LaCuAgSn$_2$ [#119] | r2SCAN meta-GGA | mean net atomic charge of La from Bader analysis: 1.51 e | mean net atomic charge of Cu from Bader analysis: -0.23 e | mean net atomic charge of Ag from Bader analysis: -0.47 e | mean net atomic charge of Sn from Bader analysis: -0.41 e
Ni6Zn5Ge [Immm] | r2SCAN meta-GGA | mean net atomic charge of Ni from Bader analysis: -0.22 e | mean net atomic charge of Zn from Bader analysis: 0.25 e | mean net atomic charge of Ge from Bader analysis: 0.05 e
Bi$_2$Sn$_3$S$_8$ [#12] | r2SCAN+rVV10 | mean net atomic charge of Bi from Bader analysis: 1.38 e | mean net atomic charge of Sn from Bader analysis: 1.52 e | mean net atomic charge of S from Bader analysis: -0.92 e
LaPt$_2$SbAs [#129] | r2SCAN meta-GGA | mean net atomic charge of La from Bader analysis: 1.67 e | mean net atomic charge of Pt from Bader analysis: -0.93 e | mean net atomic charge of Sb from Bader analysis: 0.30 e | mean net atomic charge of As from Bader analysis: -0.11 e